- Mg on Hf's site in a stack of monoclinic HfO2(010) between TiN(001) electrodes, 3.2 Å from the electrode's outer plane at interface 1, in the monoclinic HfO2, at a site bonded to 7 O, 9.4×10¹³ per cm²: DFT-PBEsol (remark: one site in one model; only its sign was checked against measurements) ΔΦB,n (> 0 when the effective work function increases) 0.34 eV
- Al2O3 on (0001)-oriented Al0.25Ga0.75N, Al atom (bonded to 4 O at 1.73 to 1.80 Å; 2.5 Å from the defect's centre; 4.2 Å into the amorphous Al2O3 from the interface at the N face (000-1) of Al0.25Ga0.75N) at an O vacancy (charge +2; 3.2 Å into the amorphous Al2O3 from the interface at the N face (000-1) of Al0.25Ga0.75N) in a stack: DFT-HSE06 (remark: one small model of the interface; the glass has partly ordered; includes a wider rearrangement of the stack; atoms move off their sites) IAO-derived net atomic charge q(Al) in the ground state 1.35 e